Computed values

Task: estimate the DFT-r2SCAN result for CeRh6Si4 (space group P-6m2).
Answer: (ρλ)_max (worst transport axis) 26.0 ×10⁻¹⁶ Ω m²

Task: estimate the DFT-r2SCAN result for ordered Ba0.5Sr0.5Hf0.5Zr0.5O3 (space group P21).
Answer: mean Bader charge on barium atoms 1.56 e, mean Bader charge on strontium atoms 1.63 e, mean Bader charge on hafnium atoms 2.68 e, mean Bader charge on zirconium atoms 2.65 e and mean Bader charge on oxygen atoms -1.42 e

Q: What does DFT-r2SCAN give for Ba2BiVO6 (space group Cmc21)?
A: The mean atomic volume is 19 Å3/atom.

Task: estimate the DFT-r2SCAN result for SrCa3Mg (space group Pm-3m).
Answer: ħω_p 2.52 eV, Fermi-surface rms average of vF 3.19 ×10⁵ m/s, ρ0λ product 27.1 ×10⁻¹⁶ Ω m² and degree of spin polarization of the current -23 %